AgBiOTe (P4/nmm), +2.25% shear strain between [001] and [110] by r2SCAN meta-GGA -> average nearest-neighbor distance 2.611 Å, d_min(Ag–first shell) 2.870 Å, longest Ag bond length in the first coordination shell 2.920 Å
Rb2NaLiSe2 (P-4m2), on the lattice of Cs2NaLiSe2 by DFT (PBEsol) -> average nearest-neighbor distance 3.105 Å, average distance from the Rb site to its 9 nearest neighbors 3.608 Å
WC-type ZrTe, +2.4% biaxial strain in the (10-10) plane, other dimensions held by r2SCAN meta-GGA -> average nearest-neighbor distance 2.969 Å, d_min(Te–first shell) 2.969 Å, longest Te bond length in the first coordination shell 2.983 Å
TiFe2Sn (Fm-3m), on the lattice of TiRu2Sn by r2SCAN meta-GGA (remark: doubtful) -> average nearest-neighbor distance 2.707 Å, average distance from the Fe site to its 8 nearest neighbors 2.707 Å
GaAlB2As4 (Cm), on the lattice of GaAlB2P4 by r2SCAN meta-GGA -> average nearest-neighbor distance 2.087 Å, d_avg (As site to first-shell neighbours) 2.039 Å
LaPtAs (I41md), +3% biaxial strain in the (110) plane, other dimensions held by r2SCAN meta-GGA -> average nearest-neighbor distance 2.770 Å, d_min(La–first shell) 3.256 Å, longest La bond length in the first coordination shell 3.406 Å
Pb4ZnS3Se2 (I4mm), on the lattice of Pb4CdS3Se2 by r2SCAN meta-GGA -> average nearest-neighbor distance 2.658 Å, average distance from the Zn site to its 6 nearest neighbors 2.807 Å
AgCd2AlS4 (I-42m), on the lattice of AgHg2AlS4 by r2SCAN meta-GGA -> average nearest-neighbor distance 2.378 Å, average distance from the Cd site to its 4 nearest neighbors 2.549 Å
MgGeAs2O8 (C2/m), on the lattice of MgGeP2O8 by r2SCAN meta-GGA -> average nearest-neighbor distance 1.706 Å, average distance from the As site to its 4 nearest neighbors 1.678 Å
B1 PbS, +2% biaxial strain in the (111) plane, other dimensions held by DFT (PBEsol) -> average nearest-neighbor distance 2.991 Å, d_min(S–first shell) 2.991 Å, longest S bond length in the first coordination shell 2.991 Å
RbCdBiF6 (P312), on the lattice of RbHgBiF6 by r2SCAN meta-GGA -> average nearest-neighbor distance 2.331 Å, average distance from the Cd site to its 6 nearest neighbors 2.259 Å
CaSn2Se3 (Immm), +1.5% shear strain between [001] and [010] by r2SCAN meta-GGA (remark: doubtful: the cell may not be fully relaxed) -> average nearest-neighbor distance 2.984 Å, d_min(Se–first shell) 2.977 Å, longest Se bond length in the first coordination shell 3.052 Å